Formula	System	Functional	Average number of bonds to the surface [per molecule]	Mean d(O_mol–Ti_surf) [Å]
clean TiO₂ anatase (101)	ordered monolayer of the carboxylic acid C8H8O2 (R-COOH → RCOO* + H*, R = benzyl, H* on a surface anion), grafting density 5.17 molecules/nm², 2 per simulation cell	rev-vdW-DF2	1	1.94